First-principles data

With r2SCAN+rVV10, we obtain for CuAl3As2Se2 (P-4m2) a B_0 of 75 GPa.
Calculations on CaYPt4Si4 (P4mm) with r2SCAN yield a B_0 of 152 GPa.
With PBEsol, we obtain for Ti3SiN2 (P63/mmc) a B_0 of 222 GPa.
With r2SCAN, we obtain for In8Rh(PF6)7F6 (P1) a B_0 of 12 GPa.
Calculations on Ca3Al3TaSi2O14 (P321) with r2SCAN yield a B_0 of 114 GPa.
With r2SCAN+rVV10, we obtain for LiBaYO3 (Cmcm) a B_0 of 103 GPa.
With r2SCAN+rVV10, we obtain for Tl2TeS4 (C2/m) a B_0 of 30 GPa.
Calculations on Ca2BiCrO6 (Cmc2_1) with r2SCAN yield a B_0 of 73 GPa.
With r2SCAN+U, we obtain for LiVSiO4 (Cmcm) a B_0 of 158 GPa.
With PBEsol, we obtain for La3Sn4 (Cmcm) a B_0 of 60 GPa.
Calculations on ScInTe3 (Cmc2_1) with r2SCAN+rVV10 yield a B_0 of 27 GPa.
Calculations on MgFeCrO4 (Imma) with r2SCAN+U yield a B_0 of 180 GPa.